First-principles data

Within CCSD(T) with measured sublimation enthalpies and rev-vdW-DF2's formation energy of the solid, the reaction TiCpCl3(g) + Si3H8(g) → TiSi2(s) + CpH(g) + SiCl2(g) + 3 H2(g) + HCl(g) is found to have a ΔH_rxn(298 K) of 2.05 eV. Within CCSD(T) with measured sublimation enthalpies, the reaction Ni(Me-amd)2(g) + 8 N2O(g) → Ni(s) + 4 CO2(g) + 4 HCN(g) + 7 H2(g) + 8 N2(g) (Me-amd: N,N'-dimethylacetamidinate) is found to have a ΔH_rxn(298 K) of -19.17 eV.